DFT results

## YLuO₂I₂ in R3m
DD-r2SCANH with spin-orbit coupling results
excess of the least direct gap over the band gap by DD-r2SCANH: 0.05 eV

## NaBeAsO4 in Cc
DD-r2SCANH with spin-orbit coupling results
excess of the least direct gap over the band gap by DD-r2SCANH: 0.08 eV

## LaICl3 in P21/m
DD-r2SCANH with spin-orbit coupling results
excess of the least direct gap over the band gap by DD-r2SCANH: 0.05 eV

## LiSrSb in P63/mmc
DD-r2SCANH with spin-orbit coupling results
excess of the least direct gap over the band gap by DD-r2SCANH: 0.44 eV

## AgCsCl₂ in P2/m
DD-r2SCANH with spin-orbit coupling results
excess of the least direct gap over the band gap by DD-r2SCANH: 0.32 eV

## Li2GeO3 in Cmc21
DD-r2SCANH with spin-orbit coupling results
excess of the least direct gap over the band gap by DD-r2SCANH: 0.03 eV

## aluminium metaborate in C2
DD-r2SCANH results
excess of the least direct gap over the band gap by DD-r2SCANH: 0.61 eV

## spinel In₅AgS₈
DD-r2SCANH with spin-orbit coupling results
excess of the least direct gap over the band gap by DD-r2SCANH: 0.05 eV

## NiSr₂H₄ in P2₁3
DD-r2SCANH with spin-orbit coupling results
excess of the least direct gap over the band gap by DD-r2SCANH: 0.00 eV

## BeHfN2 in P3m1
DD-r2SCANH with spin-orbit coupling results
excess of the least direct gap over the band gap by DD-r2SCANH: 0.78 eV

## NbAgCs₂S₄ in Fddd
DD-r2SCANH with spin-orbit coupling results
excess of the least direct gap over the band gap by DD-r2SCANH: 0.17 eV

## AlP₂O₅N in Fmm2
DD-r2SCANH results
excess of the least direct gap over the band gap by DD-r2SCANH: 0.03 eV